Computed values

hybrid DFT (HSE06) gives ZrNb3C4 (space group I4/mmm) a theoretical bandgap of 0.0 eV.

SOGGA11 predicts that TiPd2 (space group I4/mmm) (-3% uniaxial strain parallel to [001]) has a volume of 16 A^3/atom.

HSE06+D3(BJ) predicts that ZrTiSnS6 (space group P3m1) has a ΔEf of -1.3 eV/atom.

hybrid DFT (HSE06) gives plattnerite (PbO2) a theoretical lowest direct band-gap energy E_dir of 0.478 eV.

LDA+U predicts that NiPtGeO6 (space group Cm) has a volume of 10 A^3/atom.

SevenNet-0 (machine-learned potential) predicts that Co2NiSi3P6 (space group C2) ((010) plane strained biaxially by +2.4%, remaining dimensions unchanged) (remark: doubtful: it relaxed to a cell whose proportions differ from the given one's by over 8%) has a strain energy per atom of 16.47 meV per atom and an average in-plane normal stress (+ tensile, − compressive) of 6.506 GPa.

hybrid DFT (HSE06) predicts that CdAu2Sn (space group Pm) (cell parameters taken from MgAu2Sn) has a theoretical bandgap of 0.0 eV.

hybrid DFT (HSE06) predicts that Ba2CuNiO4 (space group C2/m) ((001) plane strained biaxially by -3%) has a theoretical bandgap of 2.9 eV.

r2SCAN+D3(BJ) predicts that GaAlO3 (space group R3m) (pressurized to 2 GPa) has a volume of 10 A^3/atom.

In experiments on FePd3 (Pm-3m), a = 3.848 Å (L1_2). DFT (r2SCAN) predicts that L12 FePd3 has an a-axis lattice constant of 3.860 angstrom, a ρ_calc of 10.83 g cm⁻³ and a mean distance to the closest neighbouring atom of 2.729 angstrom.

hybrid DFT (HSE06) predicts that Rb2PbCd2Te4 (space group C2/m) has a mean first-shell distance ⟨R⟩ for the Te site of 2.884 angstrom.

r2SCAN+D3(BJ) gives Y2SeO5 (space group Aem2) (remark: without LO-TO splitting) a highest phonon wavenumber at q = 0 (without LO–TO splitting) of 833 cm⁻¹.